Computed values

Task: estimate the HSE06 hybrid DFT result for the carbon–oxygen complex (C_i–O_i) in 4H-silicon carbide (net magnetization 0 μB (q = 0), 1 μB (q = -1), metastable geometry for q = 0) (remark: such values missed their lab check).
Answer: energy released on relaxing charge state 0 from the equilibrium geometry of charge state -1 to its own 0.47 eV, S_HR in charge state 0, from the geometry of charge state -1 6.2, ħΩ (charge 0, 0/-1 configuration coordinate) 71 meV, energy released on relaxing charge state -1 from the equilibrium geometry of charge state 0 to its own 0.49 eV, S_HR in charge state -1, from the geometry of charge state 0 6.1 and ħΩ (charge -1, 0/-1 configuration coordinate) 76 meV